{"compound": "Ba3PtO4", "space_group": "I4/mmm", "system": "(103) surface", "method": "r2SCAN meta-GGA", "remark": "may be polar", "surface energy per unit area [J/m^2]": 0.83}
{"compound": "Rb2NiTe2", "space_group": "C2/m", "system": "(12-1) surface, no spin", "method": "r2SCAN+rVV10", "surface energy per unit area [J/m^2]": 0.39}
{"compound": "(32-1)-oriented Hf2ZrTa2Fe2Os5Ir3Al5 surface", "space_group": "C2", "system": "NM calculation", "method": "r2SCAN meta-GGA", "remark": "may be polar", "surface energy per unit area [J/m^2]": 2.80}
{"compound": "(001)-oriented Cs2BaSiO4 surface", "space_group": "P2_1/c", "method": "r2SCAN meta-GGA", "surface energy per unit area [J/m^2]": 0.40}
{"compound": "(01-12)-oriented SrCaBiTaO6 surface", "space_group": "R3", "method": "r2SCAN meta-GGA", "surface energy per unit area [J/m^2]": 0.77}
{"compound": "(110)-oriented Cs2NaCaH5 surface", "space_group": "I4mm", "method": "r2SCAN+rVV10", "surface energy per unit area [J/m^2]": 0.33}
{"compound": "(11-20)-oriented CdAlSbSe surface", "space_group": "R3m", "method": "r2SCAN+rVV10", "surface energy per unit area [J/m^2]": 0.58}
{"compound": "(113)-oriented HfAu9 surface", "space_group": "C2/m", "method": "r2SCAN meta-GGA", "surface energy per unit area [J/m^2]": 1.03}
{"compound": "(21-34)-oriented BaSrTeSe surface", "space_group": "R3m", "method": "r2SCAN+rVV10", "surface energy per unit area [J/m^2]": 0.63}
{"compound": "Mn2FeGe", "space_group": "F-43m", "system": "(111) surface", "method": "r2SCAN meta-GGA", "surface energy per unit area [J/m^2]": 1.70}
{"compound": "(201)-oriented Sc15VRu8OsPt7 surface", "space_group": "Cm", "method": "r2SCAN meta-GGA", "surface energy per unit area [J/m^2]": 1.99}
{"compound": "Li4Cu2Zn7Al4Se16", "space_group": "I-42m", "system": "(101) surface", "method": "r2SCAN meta-GGA", "remark": "may be polar", "surface energy per unit area [J/m^2]": 0.53}
{"compound": "(0001)-oriented ZrAl8C7 surface", "space_group": "R-3m", "method": "r2SCAN+rVV10", "surface energy per unit area [J/m^2]": 1.39}
{"compound": "CaFeMoSb2(PO4)6", "space_group": "R3", "system": "(01-12) surface", "method": "r2SCAN+U", "remark": "may be polar", "surface energy per unit area [J/m^2]": 0.92}
{"compound": "FePt2Cu", "space_group": "P4/mmm", "system": "(111) surface", "method": "r2SCAN meta-GGA", "surface energy per unit area [J/m^2]": 1.81}
{"compound": "(20-21)-oriented CaTe surface", "space_group": "P6_3/mmc", "method": "r2SCAN+rVV10", "surface energy per unit area [J/m^2]": 0.70}
{"compound": "(0001)-oriented Hf5Ge3B surface", "space_group": "P6_3/mcm", "method": "r2SCAN meta-GGA", "surface energy per unit area [J/m^2]": 2.04}
{"compound": "(010)-oriented Ba5SrIn4O12 surface", "space_group": "Cmmm", "method": "r2SCAN meta-GGA", "surface energy per unit area [J/m^2]": 0.67}
{"compound": "(0001)-oriented WO2F2 surface", "space_group": "R3c", "method": "r2SCAN+rVV10", "surface energy per unit area [J/m^2]": 0.58}
{"compound": "Er4Mg3Si2", "space_group": "P2/m", "system": "(001) surface", "method": "r2SCAN meta-GGA", "surface energy per unit area [J/m^2]": 0.95}
{"compound": "Zr2RhB6", "space_group": "Pbam", "system": "(041) surface", "method": "r2SCAN meta-GGA", "surface energy per unit area [J/m^2]": 2.12}
{"compound": "(010)-oriented Cd2RuCl6 surface", "space_group": "Pnnm", "method": "r2SCAN+rVV10", "surface energy per unit area [J/m^2]": 0.47}
{"compound": "Ta2O5", "space_group": "C2/m", "system": "(001) surface", "method": "r2SCAN meta-GGA", "remark": "may be polar", "surface energy per unit area [J/m^2]": 1.40}
{"compound": "Ba2GaTaO6", "space_group": "Fm-3m", "system": "(210) surface", "method": "r2SCAN meta-GGA", "surface energy per unit area [J/m^2]": 1.27}